Computed values

According to r2SCAN+rVV10, ZrCl$_{4}$(ads) on a-HfO$_{2}$, OH site density 6.7 /nm² (molecularly adsorbed at 0.84 per nm²) (remark: one small patch, and a learned potential made the glass; a bond of the surface opens) has a shortest bond from adsorbate Cl to surface Hf of 2.62 Å, a shortest bond from adsorbate Zr to surface O of 1.94 Å, a shortest H···Cl hydrogen-bond distance (surface O-H donor) of 2.07 Å and a maximum adsorption-induced Zr–Cl bond length change of 0.332 Å.
At the B2GP-PLYP-D3(BJ)//ωB97X-D3(BJ) level, gaseous InCl2 (name: indium dichloride) (remark: not checked against measurements) shows an IE_v of 9.12 eV, an IE_ad of 8.13 eV, an EA_v of 2.74 eV, an adiabatic EA of 3.34 eV and a first VDE of the corresponding monoanion of 3.76 eV.
According to PBEsol, GaAs (F-43m) (in compression along [110], other stresses relaxed) (remark: not checked against measurements; in r2SCAN an instability sets in before the peak) has a theoretical compressive strength at the first true-stress peak of 20.6 GPa and a compressive strain (L$_{0}$ − L)/L$_{0}$ at the stress peak of 16 %.
At the HSE06 + Boltzmann transport with a constant mean free path level, HfOsP (P$\bar{6}$2m) (geometry optimized at the r²SCAN level) (remark: not checked against measurements) shows a transverse orbital magnetoresistance ratio averaged over three axes for field times mean free path of 100 T nm of 2.4 %, a transverse orbital magnetoresistance ratio averaged over three axes for field times mean free path of 1000 T nm of 45 %, a three-axis-averaged longitudinal orbital magnetoresistance at Bλ = 100 T·nm of 1.1 % and a three-axis-averaged longitudinal orbital magnetoresistance at Bλ = 1000 T·nm of 22 %.
According to B2GP-PLYP-D3(BJ)//ωB97X-D3(BJ), the gas-phase dissociative electron attachment e⁻ + AlH(OiPr) → AlH⁻ + OiPr (remark: not checked against measurements) has an E$_{th}$ (thermochemical, 0 K) of 3.47 eV.
At the r2SCAN+rVV10 level, the reaction Mo(NtBu)2(NMe2)* + H2 → MoH(NtBu)(NHtBu)(NMe2)* on AlN(0001), with NH2 on three in four of the top Al atoms and NH3 on the rest, carrying the product of N-H* + Mo(NtBu)2(NMe2)2 → N-Mo(NtBu)2(NMe2)* + HNMe2 (1.00 nm² cell) (remark: the polar slab has an unscreened field; the precursor's own reaction is doubtful) shows a d$_{TS}$(H–N) of the bond formed in the reaction of 1.32 Å, a d$_{TS}$(Mo–H) of the bond formed in the reaction of 1.94 Å, a H-H distance at the transition state, for a bond that the reaction breaks of 1.06 Å and a minimum possible magnitude of the transition state's imaginary frequency of 1479 1/cm.
At the r2SCAN on r2SCAN+rVV10 geometries level, an N atom (in C6H18HfN3; bonded to 2 C and Hf, and to La of the surface) of the adsorbed product of the step Hf(NMe2)4 → Hf(NMe2)3* + NMe2* on adsorbate-free hexagonal La$_{2}$O$_{3}$(0001) (areal coverage of 0.83 per square nanometer) (remark: the product may have lower forms) shows a Bader charge on N in the ground state of -1.30 e.
At the ωB97X-D3(BJ) level, gaseous SnH2 (name: tin dihydride) shows a q$_{Hirshfeld}$(Sn) of 0.27 e and a Hirshfeld charge q(H) per atom of -0.14 e.
According to DD-PBE0, H at an interstitial site in amorphous In-Ga-Zn oxide (In:Ga:Zn = 1:2:1 at. ratio) (remark: a learned potential made the glass; not checked against measurements; some of its traps are shallow in r2SCAN, and may ionise in a larger cell) has a standard deviation among sites of the thermodynamic charge transition level (+1/-1) of 0.25 eV and a site-to-site variation (standard deviation) of the +1/-1 level, after any energetically favourable hop at each charge of 0.25 eV.
At the HSE06 + transition-state theory with a kT/h prefactor level, a Si dangling bond with back-bonds to two Si and one O near the interface between SiO$_{2}$ and Si$_{0.75}$Ge$_{0.25}$(001) pseudomorphic to Si (0.7 Å into the Si0.75Ge0.25 from interface 2, total charge -1, reaction: Si-H → H in one of that atom's back bonds) (remark: one path at one site in one model; a carrier stays in the bands, so the reacting atoms have another charge; this method missed its lab check) shows a log10 of the ZPE-corrected forward rate constant in s⁻¹ at 125 °C of -11.1 and a log10 of the ZPE-corrected forward rate constant in s⁻¹ at 400 °C of -1.0.
According to PBEsol + Boltzmann transport with electron-phonon scattering, Pb (Fm$\bar{3}$m) has a resistivity due to electron-phonon scattering at 295 K of 11.0 μΩ-cm and an electron mean free path at 295 K, ρλ/ρ$_{ph}$ of 7.22 nm.
According to r2SCAN+rVV10//rev-vdW-DF2, atomic B adsorbed on Co(0001) (remark: the same calculation in rev-vdW-DF2 missed its lab check) has a formation energy with BH$_{3}$(g) and H$_{2}$(g) as reference states of -0.05 eV.